First-principles data

PBEsol gives Si: silicon with 2 B added and 3 Si removed, in charge state −2, structure ce041b an energy relative to the starting structure of -0.28 eV.
PBEsol predicts that GaN: GaN with 1 C, 1 Mg and 1 H added, and 1 Ga and 2 N removed, structure df3cfd has an energy relative to the starting structure of -1.19 eV.
PBEsol gives SiC: 4H-SiC with 2 Al and 1 C added, and 3 Si removed, in charge state −2, structure de5e24 an energy relative to the starting structure of 0.00 eV.
PBEsol gives SiO2: α-quartz with 1 Al, 1 N and 1 H added, and 2 O and 1 Si removed, in charge state +2, structure 5cc724 an energy relative to the starting structure of -1.72 eV.